Simulation summary

## W2N in I41/amd, free-standing 0.78 nm diameter [110] nanowire, 24 atoms per repeat, as W16N8, 300 K, current along the wire
r²SCAN results
remark: not checked against measurements; partly reconstructed from the ideal cut; magnetic here, unlike the bulk, perhaps spuriously; functionals differ widely on its moments; its moments gain little, and may vanish with more k-points
ballistic conductance G_b: 1.46 G₀
area-normalized ballistic conductance: 0.237 ×10¹⁵ S/m²
ballistic conductance per unit area relative to bulk: 0.272
(σ/τ)/(σ/τ)_bulk at equal constant τ: 0.0954
ratio of majority-spin to total ballistic conductance: 63 %

## GaN in P63mc, interstitial O at the threading screw (c-type) dislocation, Burgers vector [0001], line along [0001], lowest core structure found, one defect per 10.4 Å of line
r²SCAN results
remark: this method missed its lab check in Si; the core shifts or is rebuilt, so it depends on the defects' spacing
E_b to the dislocation (E_b > 0 attractive), E_F − E_VBM = 1.02 eV: 4.07 eV
E_b to the dislocation (E_b > 0 attractive), E_F − E_VBM = 2.25 eV: 3.51 eV